According to r2SCAN with HSE06 band edges, Rh on Te's site in α-TeO2 (P41212) (remark: such peaks were too low in GaN) has an emission peak if radiative (hole capture at charge -2) of 1.43 eV.

According to r2SCAN with HSE06 band edges, substitutional Ti on the Zn site (TiZn) in ordered Mg0.125Zn0.875Se (F-43m) (alloy with ordered site occupancy, 4b crystallographic site with 4 adjacent selenium atoms, 2.47 Å away on average) (remark: such peaks were too low in GaN; this method missed its lab check on levels) has an emission peak if radiative (hole capture at charge 0) of 1.19 eV.

At the r2SCAN+rVV10 with HSE06 band edges level, a Pd interstitial (Pd_i) in orthorhombic Sb2S3 (remark: a lower state may be missing; such peaks were too low in GaN) shows an emission peak if radiative (hole capture at charge -2) of 0.70 eV.

According to r2SCAN+rVV10 with HSE06 band edges, a Mo interstitial (Mo_i) in cristobalite-like GeSe2 (I-42d) (remark: a lower state may be missing; such peaks were too low in GaN) has an emission peak if radiative (hole capture at charge 0) of 1.12 eV.